Relaxed structures from a DFT study of these cases:
- bis(ethylbenzene)molybdenum adsorbed on bare amorphous HfO2
- the reaction Mo(PhEt)2 → Mo(PhEt)* + PhEt (Mo(PhEt)2 = bis(ethylbenzene)molybdenum) on bare amorphous HfO2

They can include metastable forms and reference structures, such as a clean host or a free molecule. Learned potentials proposed many of the starting structures, and made any amorphous part.

A slab (C16H26Hf28MoO59), relaxed in r2SCAN+rVV10 with the first 49 atoms held:
130
Lattice="11.0452 0 0 -0.3012 10.8186 0 0 0 35" pbc="T T F"
H 3.936 6.808 6
O 4.146 7.474 6.655
H 0.503 1.544 7.021
H 2.618 3.776 7.006
O 1.034 0.885 7.479
O 1.971 3.436 7.627
H 6.892 8.544 7.691
O 1.544 9.102 7.87
O 9.528 8.735 8.066
Hf 3.057 7.979 8.209
H 4.377 10.627 8.22
O 2.018 6.307 8.3
O 4.565 9.685 8.312
O 6.901 8.256 8.61
Hf -0.088 9.996 8.558
O 10.165 4.413 8.75
Hf 2.333 1.742 8.914
O 4.261 1.958 8.916
Hf 1.026 4.792 8.981
H 6.879 6.044 8.958
O 9.872 0.572 9.287
O 6.962 5.309 9.578
O 7.57 2.533 9.751
Hf 8.725 8.243 9.782
O 1.72 0.124 9.932
Hf 5.617 9.168 10.042
O 1.548 3.061 10.13
Hf 8.717 4.309 10.109
O 3.958 7.954 10.117
Hf 5.618 2.347 10.356
O 9.403 6.454 10.39
O 10.53 9.066 10.431
O 5.564 0.263 10.567
Hf 8.797 1.012 10.78
O 7.66 9.826 10.836
O 0.983 5.385 10.872
O 5.046 4.194 10.951
O 6.887 7.56 10.973
O 9.74 2.813 11.216
Hf 6.206 5.764 11.69
O 1.466 8.172 11.661
Hf 0.732 10.249 11.7
Hf -0.152 6.857 11.828
Hf 0.517 3.438 11.92
O 7.726 4.499 11.956
O 4.279 2.08 12.061
O 6.846 1.814 12.203
Hf 3.387 7.977 12.179
O 5.192 9.052 12.168
O 9.922 0.159 12.291
O 0.962 1.484 12.347
O 4.134 6.119 12.34
O 2.827 10.199 12.502
Hf 5.114 0.279 12.63
O 10.303 5.052 12.598
Hf 7.38 8.718 12.749
Hf 3.978 3.951 12.753
O 9.414 8.07 12.851
O 2.011 4.119 13.2
O 6.751 6.895 13.419
Hf 7.417 3.097 13.648
O 6.664 10.43 13.585
O 5.725 4.439 13.66
O 0.469 9.895 13.747
O 0.503 6.842 13.9
Hf 10.718 1.016 13.993
O 10.952 3.106 14.182
O 3.069 8.156 14.251
O 8.738 1.645 14.41
O 4.46 0.32 14.507
Hf 10.359 5.122 14.574
O 3.741 3.013 14.672
O 8.379 4.693 14.685
Hf 10.258 8.567 14.79
O 7.939 8.661 14.948
Hf 2.341 10.185 14.884
O 1.539 1.198 15.008
Hf 1.833 3.223 15.115
O 6.28 2.48 15.182
Hf 7.582 6.52 15.197
Hf 2.013 6.825 15.328
Hf 7.638 10.764 15.273
O 9.681 10.443 15.453
O 9.586 6.768 15.637
O 0.95 5.009 15.735
O 3.516 5.512 15.655
Hf 5.083 4.246 15.829
O 1.025 8.529 15.899
Hf 4.957 1.135 16.307
O 6.349 5.716 16.413
O 6.639 0.149 16.703
O 3.079 10.736 16.666
H 10.691 1.455 16.85
O 4.652 2.906 17.217
C -0.009 2.359 17.339
H 2.078 1.69 17.398
C 1.402 2.522 17.601
H 9.059 3.239 17.575
C 10.121 3.355 17.771
H 2.624 6.523 17.816
H 0.952 7.204 17.868
C 1.853 3.651 18.361
C 10.597 4.471 18.506
C 1.825 6.925 18.461
H 2.914 3.741 18.564
C 0.932 4.629 18.809
H 9.888 5.211 18.866
H 2.212 7.839 18.911
H 2.003 10.401 19.098
Mo 0.274 2.565 19.532
C 1.443 5.863 19.495
H 10.575 10.374 19.49
H 3.335 0.652 20.018
H 2.311 5.607 20.109
C 2.173 10.8 20.101
C 11.009 0.402 20.156
H 0.676 6.263 20.163
H 8.889 0.846 20.277
C 1.28 0.778 20.541
C 9.881 1.134 20.604
H 3.369 9.11 20.762
C 2.49 9.671 21.084
H 1.651 8.975 21.163
C 1.428 1.903 21.393
C 10.048 2.264 21.436
H 2.426 2.216 21.679
C 0.305 2.65 21.829
H 9.186 2.829 21.768
H 2.687 10.065 22.083
H 0.446 3.519 22.46

A slab (C16H26Hf28MoO59), relaxed in r2SCAN+rVV10 with the first 49 atoms held:
130
Lattice="11.0452 0 0 -0.3012 10.8186 0 0 0 35" pbc="T T F"
H 3.936 6.808 6
O 4.146 7.474 6.655
H 0.503 1.544 7.021
H 2.618 3.776 7.006
O 1.034 0.885 7.479
O 1.971 3.436 7.627
H 6.892 8.544 7.691
O 1.544 9.102 7.87
O 9.528 8.735 8.066
Hf 3.057 7.979 8.209
H 4.377 10.627 8.22
O 2.018 6.307 8.3
O 4.565 9.685 8.312
O 6.901 8.256 8.61
Hf -0.088 9.996 8.558
O 10.165 4.413 8.75
Hf 2.333 1.742 8.914
O 4.261 1.958 8.916
Hf 1.026 4.792 8.981
H 6.879 6.044 8.958
O 9.872 0.572 9.287
O 6.962 5.309 9.578
O 7.57 2.533 9.751
Hf 8.725 8.243 9.782
O 1.72 0.124 9.932
Hf 5.617 9.168 10.042
O 1.548 3.061 10.13
Hf 8.717 4.309 10.109
O 3.958 7.954 10.117
Hf 5.618 2.347 10.356
O 9.403 6.454 10.39
O 10.53 9.066 10.431
O 5.564 0.263 10.567
Hf 8.797 1.012 10.78
O 7.66 9.826 10.836
O 0.983 5.385 10.872
O 5.046 4.194 10.951
O 6.887 7.56 10.973
O 9.74 2.813 11.216
Hf 6.206 5.764 11.69
O 1.466 8.172 11.661
Hf 0.732 10.249 11.7
Hf -0.152 6.857 11.828
Hf 0.517 3.438 11.92
O 7.726 4.499 11.956
O 4.279 2.08 12.061
O 6.846 1.814 12.203
Hf 3.387 7.977 12.179
O 5.192 9.052 12.168
O 9.955 0.174 12.282
O 4.139 6.13 12.331
O 0.991 1.495 12.356
O 2.828 10.199 12.546
O 10.298 5.05 12.601
Hf 5.122 0.295 12.659
Hf 3.978 3.959 12.729
Hf 7.38 8.723 12.748
O 9.423 8.078 12.852
O 2.005 4.157 13.19
O 6.754 6.899 13.416
Hf 7.412 3.098 13.65
O 5.73 4.442 13.626
O 6.671 10.442 13.573
O 0.478 9.902 13.751
O 0.505 6.808 13.906
Hf 10.757 1.04 14.01
O -0.069 3.123 14.194
O 3.071 8.118 14.256
O 8.765 1.671 14.387
O 4.469 0.302 14.561
O 3.774 2.965 14.562
Hf 10.335 5.113 14.587
O 8.358 4.699 14.702
Hf 10.238 8.568 14.797
Hf 2.322 10.171 14.83
O 7.928 8.674 14.945
O 1.566 1.257 15.041
Hf 1.907 3.306 15.067
O 6.279 2.469 15.186
Hf 7.551 6.532 15.204
Hf 1.985 6.809 15.318
Hf 7.663 10.799 15.254
O 9.691 10.456 15.427
O 3.369 5.3 15.541
O 9.564 6.774 15.625
Hf 5.077 4.182 15.774
O 0.87 4.97 15.842
O 1.008 8.497 15.874
O 6.241 5.738 16.347
Hf 4.934 1.058 16.422
O 6.702 0.197 16.695
O 3.056 10.573 16.654
H 5.311 8.762 16.938
O 4.575 2.883 17.153
H 3.503 7.08 17.251
H 0.026 1.121 17.498
H 10.589 9.174 17.544
H 1.855 2.826 17.918
C 4.857 8.644 17.917
C 3.727 7.794 18.049
C 0.88 0.92 18.136
C 1.877 1.812 18.321
H 1.347 6.626 18.539
H 8.917 10.798 18.508
C 10.619 9.438 18.603
Mo 3.091 9.896 18.702
C 0.656 10.464 18.828
H 3.172 4.922 18.903
H 8.484 9.125 18.878
H 6.175 10.085 18.868
C 5.302 9.46 18.978
C 9.233 9.902 19.05
H -0.162 8.518 19.131
C 2.983 1.407 19.184
H 3.813 2.093 19.296
C 3.042 7.677 19.285
C 1.963 6.65 19.448
C 2.532 5.256 19.723
H 1.733 4.524 19.846
H 9.223 10.149 20.114
C 1.344 10.436 20.073
C 4.605 9.364 20.219
C 2.692 0.535 20.276
H 1.296 6.947 20.263
C 3.547 8.423 20.379
H 3.136 5.258 20.632
H 1.066 9.73 20.85
H 4.927 9.959 21.065
H 3.224 0.58 21.22
H 3.015 8.381 21.324

A slab (C16H26Hf28MoO59), relaxed in r2SCAN+rVV10 with the first 49 atoms held:
130
Lattice="11.0452 0 0 -0.3012 10.8186 0 0 0 35" pbc="T T F"
H 3.936 6.808 6
O 4.146 7.474 6.655
H 0.503 1.544 7.021
H 2.618 3.776 7.006
O 1.034 0.885 7.479
O 1.971 3.436 7.627
H 6.892 8.544 7.691
O 1.544 9.102 7.87
O 9.528 8.735 8.066
Hf 3.057 7.979 8.209
H 4.377 10.627 8.22
O 2.018 6.307 8.3
O 4.565 9.685 8.312
O 6.901 8.256 8.61
Hf -0.088 9.996 8.558
O 10.165 4.413 8.75
Hf 2.333 1.742 8.914
O 4.261 1.958 8.916
Hf 1.026 4.792 8.981
H 6.879 6.044 8.958
O 9.872 0.572 9.287
O 6.962 5.309 9.578
O 7.57 2.533 9.751
Hf 8.725 8.243 9.782
O 1.72 0.124 9.932
Hf 5.617 9.168 10.042
O 1.548 3.061 10.13
Hf 8.717 4.309 10.109
O 3.958 7.954 10.117
Hf 5.618 2.347 10.356
O 9.403 6.454 10.39
O 10.53 9.066 10.431
O 5.564 0.263 10.567
Hf 8.797 1.012 10.78
O 7.66 9.826 10.836
O 0.983 5.385 10.872
O 5.046 4.194 10.951
O 6.887 7.56 10.973
O 9.74 2.813 11.216
Hf 6.206 5.764 11.69
O 1.466 8.172 11.661
Hf 0.732 10.249 11.7
Hf -0.152 6.857 11.828
Hf 0.517 3.438 11.92
O 7.726 4.499 11.956
O 4.279 2.08 12.061
O 6.846 1.814 12.203
Hf 3.387 7.977 12.179
O 5.192 9.052 12.168
O 9.918 0.156 12.291
O 0.961 1.479 12.348
O 4.13 6.117 12.343
O 2.829 10.202 12.497
Hf 5.11 0.277 12.629
O 10.309 5.055 12.606
Hf 3.983 3.952 12.753
Hf 7.379 8.715 12.75
O 9.414 8.067 12.854
O 2.016 4.104 13.194
O 6.746 6.896 13.42
O 6.658 10.425 13.589
Hf 7.412 3.099 13.653
O 5.727 4.442 13.663
O 0.469 9.892 13.747
O 0.511 6.845 13.902
Hf 10.71 1.009 13.99
O 10.952 3.101 14.16
O 3.078 8.173 14.246
O 8.73 1.639 14.415
O 4.453 0.348 14.505
Hf 10.378 5.119 14.582
O 3.738 3.039 14.684
O 8.392 4.695 14.661
Hf 10.266 8.562 14.791
Hf 2.344 10.185 14.887
O 1.529 1.187 15.017
O 7.939 8.654 14.951
Hf 1.826 3.199 15.1
O 6.282 2.5 15.205
Hf 7.593 6.512 15.192
Hf 2.038 6.834 15.327
Hf 7.633 10.754 15.276
O 9.678 10.436 15.45
O 9.595 6.761 15.638
O 1.01 5.004 15.705
O 3.577 5.588 15.679
Hf 5.084 4.262 15.849
O 1.034 8.525 15.903
Hf 4.943 1.145 16.314
O 6.399 5.688 16.433
O 6.634 0.156 16.704
H 10.431 1.621 16.653
O 3.082 10.735 16.664
H 8.944 3.603 17.12
C 10.821 2.489 17.169
O 4.611 2.916 17.223
H 1.748 1.586 17.501
C 9.979 3.607 17.451
C 1.137 2.478 17.637
H 2.689 6.413 17.937
H 1.111 7.282 17.909
C 10.481 4.676 18.243
H 7.399 1.871 18.477
C 1.605 3.556 18.452
H 9.83 5.511 18.482
C 1.898 6.873 18.547
H 2.629 3.531 18.808
C 0.763 4.658 18.752
H 9.122 0.158 19.096
H 2.347 7.72 19.069
Mo 10.733 2.729 19.361
C 7.36 2.205 19.518
H 7.123 3.272 19.499
C 1.315 5.832 19.507
C 9.502 0.871 19.821
H 5.29 1.632 19.765
C 8.712 2.008 20.145
H 0.525 6.293 20.107
H 0.032 10.638 20.11
H 6.442 0.362 20.208
C 6.254 1.437 20.241
H 2.087 5.487 20.199
C 10.785 0.682 20.389
C 9.233 2.941 21.08
C 0.249 1.628 21.31
H 6.183 1.737 21.289
H 8.646 3.815 21.339
H 1.233 1.493 21.74
C 10.512 2.754 21.658
H 10.9 3.487 22.355

A slab (C16H26Hf28MoO59), relaxed in r2SCAN+rVV10 with the first 49 atoms held:
130
Lattice="11.0452 0 0 -0.3012 10.8186 0 0 0 35" pbc="T T F"
H 3.936 6.808 6
O 4.146 7.474 6.655
H 0.503 1.544 7.021
H 2.618 3.776 7.006
O 1.034 0.885 7.479
O 1.971 3.436 7.627
H 6.892 8.544 7.691
O 1.544 9.102 7.87
O 9.528 8.735 8.066
Hf 3.057 7.979 8.209
H 4.377 10.627 8.22
O 2.018 6.307 8.3
O 4.565 9.685 8.312
O 6.901 8.256 8.61
Hf -0.088 9.996 8.558
O 10.165 4.413 8.75
Hf 2.333 1.742 8.914
O 4.261 1.958 8.916
Hf 1.026 4.792 8.981
H 6.879 6.044 8.958
O 9.872 0.572 9.287
O 6.962 5.309 9.578
O 7.57 2.533 9.751
Hf 8.725 8.243 9.782
O 1.72 0.124 9.932
Hf 5.617 9.168 10.042
O 1.548 3.061 10.13
Hf 8.717 4.309 10.109
O 3.958 7.954 10.117
Hf 5.618 2.347 10.356
O 9.403 6.454 10.39
O 10.53 9.066 10.431
O 5.564 0.263 10.567
Hf 8.797 1.012 10.78
O 7.66 9.826 10.836
O 0.983 5.385 10.872
O 5.046 4.194 10.951
O 6.887 7.56 10.973
O 9.74 2.813 11.216
Hf 6.206 5.764 11.69
O 1.466 8.172 11.661
Hf 0.732 10.249 11.7
Hf -0.152 6.857 11.828
Hf 0.517 3.438 11.92
O 7.726 4.499 11.956
O 4.279 2.08 12.061
O 6.846 1.814 12.203
Hf 3.387 7.977 12.179
O 5.192 9.052 12.168
O 9.956 0.191 12.283
O 4.158 6.133 12.332
O 1.004 1.501 12.383
O 2.822 10.191 12.539
O 10.306 5.053 12.604
Hf 5.1 0.291 12.664
Hf 3.984 3.966 12.723
O 9.409 8.085 12.836
Hf 7.373 8.723 12.751
O 2.013 4.164 13.155
O 6.751 6.89 13.413
Hf 7.439 3.085 13.635
O 5.75 4.412 13.628
O 6.66 10.448 13.578
O 0.463 9.934 13.745
O 0.48 6.837 13.936
Hf 10.754 1.044 14.028
O -0.058 3.135 14.184
O 3.068 8.123 14.262
O 8.77 1.663 14.399
O 3.778 2.913 14.518
O 4.443 0.239 14.58
Hf 10.37 5.147 14.592
O 8.386 4.698 14.683
Hf 10.238 8.561 14.788
O 7.907 8.667 14.939
Hf 2.275 10.12 14.862
Hf 1.919 3.32 15.017
O 1.543 1.265 15.135
O 6.298 2.403 15.175
Hf 7.559 6.508 15.189
Hf 7.638 10.79 15.265
O 3.415 5.261 15.406
Hf 2.062 6.824 15.407
O 9.665 10.451 15.441
O 9.553 6.778 15.649
Hf 5.094 4.127 15.721
O 0.914 4.968 15.841
O 0.975 8.577 15.831
O 6.267 5.672 16.336
Hf 4.923 0.996 16.401
O 6.656 0.104 16.73
O 3.042 10.499 16.711
O 4.53 2.837 17.09
H 4.879 7.107 17.137
H 2.146 2.031 17.545
H 2.627 6.145 17.577
C 2.797 7.234 17.691
C 4.116 7.637 17.701
H 0.264 0.493 18.044
C 2.119 1.54 18.512
H 5.484 9.101 18.531
H 0.866 7.843 18.56
C 1.937 8.009 18.608
C 4.478 8.697 18.59
C 1.069 0.627 18.755
Mo 2.65 10.216 18.832
H 4.022 2.387 19.114
C 3.271 1.641 19.322
C 2.513 8.252 19.9
C 3.864 8.654 19.908
C 0.811 10.703 19.971
H 0.013 10.016 20.221
C 3.318 0.872 20.532
H 5.993 7.06 20.577
H 1.959 8.178 20.831
C 2.171 0.117 20.884
H 5.365 1.216 20.997
H 5.477 9.483 21.023
C 4.707 8.716 21.143
C 5.365 7.361 21.418
C 4.407 1.161 21.523
H 4.096 3.312 21.565
H 4.609 6.587 21.562
H 1.913 10.331 21.785
H 4.09 9.002 22
H 4.483 0.348 22.246
C 4.146 2.475 22.264
H 5.988 7.403 22.313
H 3.196 2.434 22.801
H 4.938 2.682 22.986

A slab (C16H26Hf28MoO59), relaxed in r2SCAN+rVV10 with the first 49 atoms held:
130
Lattice="11.0452 0 0 -0.3012 10.8186 0 0 0 35" pbc="T T F"
H 3.936 6.808 6
O 4.146 7.474 6.655
H 0.503 1.544 7.021
H 2.618 3.776 7.006
O 1.034 0.885 7.479
O 1.971 3.436 7.627
H 6.892 8.544 7.691
O 1.544 9.102 7.87
O 9.528 8.735 8.066
Hf 3.057 7.979 8.209
H 4.377 10.627 8.22
O 2.018 6.307 8.3
O 4.565 9.685 8.312
O 6.901 8.256 8.61
Hf -0.088 9.996 8.558
O 10.165 4.413 8.75
Hf 2.333 1.742 8.914
O 4.261 1.958 8.916
Hf 1.026 4.792 8.981
H 6.879 6.044 8.958
O 9.872 0.572 9.287
O 6.962 5.309 9.578
O 7.57 2.533 9.751
Hf 8.725 8.243 9.782
O 1.72 0.124 9.932
Hf 5.617 9.168 10.042
O 1.548 3.061 10.13
Hf 8.717 4.309 10.109
O 3.958 7.954 10.117
Hf 5.618 2.347 10.356
O 9.403 6.454 10.39
O 10.53 9.066 10.431
O 5.564 0.263 10.567
Hf 8.797 1.012 10.78
O 7.66 9.826 10.836
O 0.983 5.385 10.872
O 5.046 4.194 10.951
O 6.887 7.56 10.973
O 9.74 2.813 11.216
Hf 6.206 5.764 11.69
O 1.466 8.172 11.661
Hf 0.732 10.249 11.7
Hf -0.152 6.857 11.828
Hf 0.517 3.438 11.92
O 7.726 4.499 11.956
O 4.279 2.08 12.061
O 6.846 1.814 12.203
Hf 3.387 7.977 12.179
O 5.192 9.052 12.168
O 9.95 0.17 12.284
O 4.137 6.121 12.341
O 0.99 1.492 12.367
O 2.831 10.193 12.479
Hf 5.103 0.276 12.627
O 10.302 5.053 12.605
Hf 3.986 3.949 12.745
Hf 7.38 8.723 12.75
O 9.422 8.083 12.854
O 2.017 4.147 13.198
O 6.747 6.902 13.417
Hf 7.418 3.096 13.637
O 5.725 4.437 13.648
O 6.661 10.437 13.58
O 0.487 9.905 13.776
O 0.493 6.829 13.897
Hf 10.74 1.028 14.01
O -0.08 3.119 14.164
O 3.064 8.156 14.257
O 8.752 1.654 14.391
O 4.437 0.31 14.503
O 3.758 2.975 14.635
Hf 10.323 5.109 14.592
O 8.342 4.713 14.667
Hf 10.247 8.565 14.803
O 7.933 8.672 14.943
Hf 2.339 10.193 14.916
O 1.528 1.25 15.089
Hf 1.863 3.287 15.082
O 6.287 2.463 15.168
Hf 7.557 6.535 15.204
Hf 1.986 6.811 15.288
Hf 7.639 10.781 15.266
O 9.678 10.446 15.445
O 3.421 5.389 15.622
O 9.563 6.772 15.623
Hf 5.074 4.224 15.81
O 0.898 4.998 15.784
O 1.014 8.461 15.94
Hf 4.943 1.119 16.305
O 6.28 5.74 16.383
O 6.616 0.12 16.677
H 10.48 1.923 16.669
H 8.163 2.903 16.748
O 3.083 10.714 16.677
O 4.67 2.896 17.2
C 10.256 2.741 17.349
C 8.936 3.272 17.412
H 2.219 3.342 17.452
H 1.601 1.669 17.621
H 10.296 10.281 17.889
C 1.626 2.651 18.103
C 0.228 3.186 18.242
C 8.619 4.25 18.386
H 7.61 4.637 18.452
H 7.756 10.677 18.537
H 10.647 7.917 18.554
H 8.978 8.387 18.893
C 10.395 10.037 18.951
H 3.38 2.062 19.209
C -0.11 4.172 19.206
C 10.021 8.569 19.167
H 0.402 10.196 19.203
C 9.62 4.692 19.285
C 8.482 0.372 19.393
Mo 9.495 2.414 19.427
C 2.432 2.56 19.394
C 9.839 0.162 19.754
H 6.633 1.417 19.828
H 2.655 3.545 19.804
H 0.639 4.513 19.91
H 9.377 5.426 20.045
C 7.659 1.252 20.137
H 1.862 1.999 20.135
H 10.141 8.279 20.213
C 10.347 0.853 20.882
H 0.336 0.705 21.171
C 8.185 1.946 21.251
C 9.536 1.75 21.622
H 7.562 2.638 21.804
H 9.95 2.277 22.474

A slab (C16H26Hf28MoO59), relaxed in r2SCAN+rVV10 with the first 49 atoms held:
130
Lattice="11.0452 0 0 -0.3012 10.8186 0 0 0 35" pbc="T T F"
H 3.936 6.808 6
O 4.146 7.474 6.655
H 0.503 1.544 7.021
H 2.618 3.776 7.006
O 1.034 0.885 7.479
O 1.971 3.436 7.627
H 6.892 8.544 7.691
O 1.544 9.102 7.87
O 9.528 8.735 8.066
Hf 3.057 7.979 8.209
H 4.377 10.627 8.22
O 2.018 6.307 8.3
O 4.565 9.685 8.312
O 6.901 8.256 8.61
Hf -0.088 9.996 8.558
O 10.165 4.413 8.75
Hf 2.333 1.742 8.914
O 4.261 1.958 8.916
Hf 1.026 4.792 8.981
H 6.879 6.044 8.958
O 9.872 0.572 9.287
O 6.962 5.309 9.578
O 7.57 2.533 9.751
Hf 8.725 8.243 9.782
O 1.72 0.124 9.932
Hf 5.617 9.168 10.042
O 1.548 3.061 10.13
Hf 8.717 4.309 10.109
O 3.958 7.954 10.117
Hf 5.618 2.347 10.356
O 9.403 6.454 10.39
O 10.53 9.066 10.431
O 5.564 0.263 10.567
Hf 8.797 1.012 10.78
O 7.66 9.826 10.836
O 0.983 5.385 10.872
O 5.046 4.194 10.951
O 6.887 7.56 10.973
O 9.74 2.813 11.216
Hf 6.206 5.764 11.69
O 1.466 8.172 11.661
Hf 0.732 10.249 11.7
Hf -0.152 6.857 11.828
Hf 0.517 3.438 11.92
O 7.726 4.499 11.956
O 4.279 2.08 12.061
O 6.846 1.814 12.203
Hf 3.387 7.977 12.179
O 5.192 9.052 12.168
O 9.954 0.179 12.286
O 4.142 6.125 12.339
O 0.997 1.495 12.376
O 2.831 10.187 12.487
Hf 5.11 0.28 12.631
O 10.293 5.052 12.598
Hf 3.984 3.954 12.734
Hf 7.376 8.727 12.757
O 9.419 8.087 12.852
O 2.012 4.165 13.184
O 6.75 6.9 13.42
Hf 7.408 3.092 13.647
O 5.724 4.434 13.643
O 6.661 10.441 13.597
O 0.486 9.909 13.775
O 0.487 6.819 13.892
Hf 10.744 1.031 14.024
O -0.08 3.123 14.163
O 3.059 8.141 14.26
O 8.749 1.659 14.411
O 4.422 0.318 14.5
O 3.762 2.961 14.586
Hf 10.307 5.106 14.582
O 8.333 4.698 14.692
Hf 10.233 8.563 14.797
Hf 2.332 10.181 14.9
O 7.924 8.669 14.952
O 1.53 1.273 15.118
Hf 1.883 3.315 15.058
O 6.272 2.464 15.189
Hf 7.536 6.527 15.213
Hf 1.967 6.802 15.281
Hf 7.64 10.782 15.295
O 9.681 10.439 15.434
O 3.369 5.321 15.571
O 9.549 6.768 15.617
Hf 5.052 4.19 15.802
O 0.866 4.986 15.793
O 0.998 8.449 15.923
Hf 4.907 1.083 16.317
O 6.236 5.727 16.368
O 6.582 0.095 16.675
H 10.537 2.499 16.678
O 3.084 10.639 16.669
H 8.043 2.745 16.765
O 4.547 2.869 17.176
H 1.642 2.803 17.623
C 10.067 2.931 17.559
C 8.65 3.031 17.616
H 0.363 10.298 17.693
H 8.975 9.866 17.875
H 1.592 5.358 18.144
C 1.341 3.25 18.588
H 3.088 4.528 18.638
H 1.87 8.567 18.647
C 10.882 3.311 18.656
C 8.029 3.525 18.788
H 6.948 3.592 18.84
C 2.013 4.604 18.81
H 0.179 8.066 18.818
C 0.486 10.22 18.775
C 8.992 10.348 18.849
H 1.578 0.105 19.046
H 6.837 10.472 19.011
C 0.923 8.8 19.139
H 1.726 2.537 19.323
Mo 9.362 1.756 19.373
C 10.252 10.611 19.454
C 7.779 10.666 19.507
C 10.24 3.787 19.831
H 1.853 4.944 19.834
C 8.827 3.899 19.895
H 1.056 8.694 20.218
C 10.563 0.387 20.74
H 10.838 4.057 20.695
C 8.111 0.453 20.782
H 8.357 4.25 20.806
H 0.469 0.608 21.212
H 7.187 0.719 21.28
C 9.355 0.728 21.4
H 9.386 1.202 22.373

A slab (C8H16Hf28MoO59), relaxed in r2SCAN+rVV10 with the first 49 atoms held:
112
Lattice="11.0452 0 0 -0.3012 10.8186 0 0 0 35" pbc="T T F"
H 3.936 6.808 6
O 4.147 7.473 6.655
H 0.503 1.544 7.021
H 2.618 3.776 7.005
O 1.034 0.885 7.479
O 1.971 3.436 7.627
H 6.892 8.544 7.691
O 1.544 9.102 7.869
O 9.528 8.735 8.066
Hf 3.057 7.979 8.209
H 4.377 10.627 8.22
O 2.018 6.307 8.3
O 4.565 9.685 8.311
O 6.901 8.257 8.61
Hf -0.088 9.996 8.559
O 10.165 4.413 8.75
Hf 2.333 1.742 8.914
O 4.261 1.958 8.916
Hf 1.026 4.792 8.981
H 6.879 6.044 8.958
O 9.872 0.572 9.287
O 6.962 5.309 9.578
O 7.571 2.533 9.751
Hf 8.725 8.243 9.782
O 1.72 0.124 9.932
Hf 5.617 9.168 10.042
O 1.548 3.061 10.13
Hf 8.717 4.309 10.109
O 3.958 7.954 10.117
Hf 5.618 2.347 10.356
O 9.403 6.454 10.389
O 10.53 9.066 10.431
O 5.564 0.263 10.567
Hf 8.797 1.012 10.78
O 7.66 9.826 10.836
O 0.983 5.385 10.872
O 5.046 4.194 10.951
O 6.887 7.56 10.973
O 9.74 2.813 11.216
Hf 6.206 5.764 11.69
O 1.466 8.172 11.661
Hf 0.733 10.249 11.7
Hf -0.152 6.857 11.828
Hf 0.517 3.438 11.92
O 7.726 4.499 11.956
O 4.279 2.079 12.061
O 6.846 1.814 12.203
Hf 3.387 7.977 12.179
O 5.192 9.052 12.168
O 9.942 0.198 12.284
O 4.171 6.131 12.334
O 0.998 1.496 12.373
O 2.814 10.197 12.531
Hf 5.152 0.301 12.638
O 10.322 5.067 12.617
Hf 3.994 3.961 12.737
O 9.408 8.089 12.839
Hf 7.379 8.713 12.756
O 2.024 4.151 13.158
O 6.757 6.883 13.422
Hf 7.439 3.096 13.646
O 6.68 10.446 13.576
O 5.75 4.401 13.657
O 0.443 9.923 13.722
Hf 10.743 1.046 14.024
O 0.453 6.881 13.998
O -0.066 3.135 14.168
O 3.015 8.108 14.232
O 8.756 1.666 14.41
O 4.456 0.249 14.519
O 3.785 2.894 14.532
Hf 10.378 5.166 14.609
O 8.388 4.701 14.689
Hf 2.291 10.129 14.736
Hf 10.227 8.55 14.792
O 7.922 8.663 14.939
Hf 1.912 3.298 15.016
O 1.545 1.259 15.101
O 6.294 2.393 15.194
Hf 7.541 6.494 15.213
Hf 7.64 10.782 15.276
O 9.664 10.452 15.433
O 3.417 5.217 15.462
Hf 2.112 6.781 15.511
O 9.538 6.781 15.682
Hf 5.08 4.078 15.776
O 0.899 4.926 15.854
O 1.018 8.731 15.87
Hf 4.904 0.976 16.326
O 6.255 5.636 16.352
O 6.617 0.077 16.712
O 3.037 10.462 16.662
O 4.47 2.752 17.124
H 4.508 6.52 17.562
Mo 2.341 8.633 17.567
H 2.184 5.54 17.771
H -0.127 5.932 18.157
C 2.423 6.494 18.237
C 3.757 7.013 18.165
H 10.026 8.31 18.217
H 5.11 8.6 18.804
C 4.108 8.197 18.867
C 0.002 6.582 19.028
H 8.952 7.124 18.983
C 1.388 7.163 18.966
C 9.925 7.614 19.055
C 1.781 8.322 19.686
C 3.118 8.818 19.658
H -0.082 5.934 19.91
H 9.927 8.199 19.975
H 3.328 9.774 20.123
H 1.022 8.914 20.185
